First-principles data

TaC (space group Fm-3m), He trapped at a vacancy of Ta, He next to 6 C by r2SCAN → closest He-C contact 2.30 Å, off-center displacement of He from the vacancy at the nearest ideal Ta site 0.00 Å